Simulation summary

According to SCAN, rhombohedral TiCrC [R3m] has an enthalpy of formation of -0.4 eV atom⁻¹.
At the PBE level, CsCl-type InTe shows a cell length a of 3.885 angstrom, a density of 6.867 g/cm^3 and an average distance from each atom to its closest neighbor of 3.364 angstrom. In the lab, InTe (tetragonal, I4/mcm) shows a density of 6.29 g/cm³.
According to PET-MAD-S 1.6 (machine-learned potential), orthorhombic Ag11CuSn4 [Pmm2] (-1.2% (001) biaxial strain) has an average volume per atom of 18 Å^3/atom.
At the r²SCAN level, a 2D form of PdTe2 (under an in-plane biaxial strain of -2%) shows an IP of 5.2 eV.